First-principles data

According to HSE06, a hexagonal V4InC2Sb(11-20) slab [P-6m2] (7.7 Å film) (remark: doubtful: it includes the strain energy of another functional's geometry) has a surface energy γ of 1.94 J m-2.
At the MACE-MPA-0 (machine-learned potential) level, a monoclinic Ga3AlBAs5(010) slab [Cm] (7.7 Å film) shows a surface energy γ of 0.49 J m-2.